Simulation summary

3C-SiC (F-43m) with Tl on 3.12% of the C sites (1.5×10²¹ cm⁻³) (periodic array of neutral dopants, at the undoped r2SCAN lattice, no spin-orbit coupling) was studied in HSE06 on r²SCAN geometries (remark: not checked against measurements), where its calculated mean energy of the second-lowest minority-spin Tl p level in the gap (above the valence band edge) equals 2.33 eV, its calculated bottom of the second-lowest minority-spin Tl p level in the gap (above the valence band edge) equals 2.33 eV, its calculated top of the second-lowest minority-spin Tl p level in the gap (above the valence band edge) equals 2.33 eV, its filling of the second-lowest minority-spin Tl p level in the gap equals 50 % and its share on Tl of the second-lowest minority-spin Tl p level in the gap equals 31 %.